DFT results

| compound | symmetry | theory | remark | Epl of the lowest plasmon mode (best-conducting or average polarization) [eV] |
|---|---|---|---|---|
| tetragonal calcium indium telluride CaIn₂Te | I4/mmm, no. 139 | r²SCAN+rVV10, for the best-conducting or the mean polarisation | above a zero of ε1 at 2.89 eV that is too damped to count | 12.84 |
| beta-ThNi₂P₂ | - | r²SCAN, for the best-conducting or the mean polarisation | above a zero of ε1 at 1.07 eV that is too damped to count | 17.89 |